revTPSS gives CsCl-type MoTa a formation energy of -0.19 eV atom⁻¹.